Computed values

DFT-PBE run on Si4C3Ge [Cm], (010) surface, 6.4 Å film finished: ⟨d_NN⟩ = 1.902 angstrom, geometric slab thickness excluding atomic radii = 6.737 angstrom, shortest interatomic distance d_min = 1.785 angstrom